Computed values

crystal & space group & method & remark & electron-phonon coupling λ with 0.05 electrons per atom in r2SCAN & logarithmic mean energy of the phonons that couple with 0.05 electrons per atom in r2SCAN [meV] & superconducting temperature by anisotropic theory with 0.05 electrons per atom in r2SCAN [K] & superconducting temperature with 0.05 electrons per atom in r2SCAN [K] \\
\hline
PbSb2Te4 & R-3m, No. 166 & r²SCAN & the doped crystal may be unstable & 0.77 & 6.1 & 3.2 & 3.2 \\